Ag1 F6 K1 Ni2 (P4/mmm) by r2SCAN+U -> energy of formation -2.26 eV/atom
Se4 Te2 V1 W2 (P3m1) by r2SCAN+rVV10 -> energy of formation -0.49 eV/atom
Co1 Si64 (P-43m) by r2SCAN -> energy of formation 0.02 eV/atom
Cl2 I2 K6 S1 (C2/m) by r2SCAN+rVV10 -> energy of formation -1.74 eV/atom
Cd3 Li13 (Amm2) by r2SCAN -> energy of formation -0.12 eV/atom
Br5 F1 Rb6 (C2/m) by r2SCAN+rVV10 -> energy of formation -2.10 eV/atom
Br6 Hg1 K2 Tl2 (C2/m) by r2SCAN+rVV10 -> energy of formation -1.18 eV/atom
Ni1 Tb1 Zn1 (P-62m) by r2SCAN -> energy of formation -0.45 eV/atom
Cu7 Sn1 (Fm-3m) by r2SCAN -> energy of formation 0.06 eV/atom
Ag6 Sc1 Zn5 (Cmmm) by r2SCAN -> energy of formation -0.07 eV/atom
Am1 Li1 O6 Ra2 (Fm-3m) by r2SCAN -> energy of formation -2.45 eV/atom
As1 Co1 F6 Rb1 (P1) by r2SCAN+U -> energy of formation -2.40 eV/atom
Ca1 O7 Ti2 Zr1 (C2) by r2SCAN -> energy of formation -3.45 eV/atom; vs expt.: Ca1 O7 Ti2 Zr1 (zirconolite, C2/c): formation enthalpy -3.4992 eV/atom (298.15 K, oxide melt solution calorimetry)
Ba1 Ca1 Sr2 Zn1 (P4/mmm) by r2SCAN -> energy of formation -0.04 eV/atom
F7 Np1 Rb2 (C2/c) by r2SCAN -> energy of formation -3.46 eV/atom
Ag5 Cu1 Y6 (Immm) by r2SCAN -> energy of formation -0.30 eV/atom